Formula	Symmetry	Case	Theory	E_f [eV atom⁻¹]	measured
Ti₂VO₄	C2/c, #15	-	r²SCAN+U	-2.83	-
Cs2SO4	Pnma	-	r2SCAN	-2.04	formation enthalpy -1443 kJ/mol (298 K)
rhombohedral As	-	-	r²SCAN+rVV10	0.00	As (yellow): formation enthalpy 14.6 kJ/mol, or 0.151 eV/atom (298 K)
CaZrGeO₅	P1̄, #2	-	r2SCAN	-2.98	-
Bi₂Si₃O₉	P6₃/m, #176	-	r2SCAN	-2.45	-
HfMnFe₄	F4̄3m, #216	-	r2SCAN	-0.13	-
LiMnO4	P21/c	no spin	r²SCAN+rVV10	-1.52	-
MgSnP₂	I4̄2d, #122	-	r²SCAN+rVV10	-0.41	-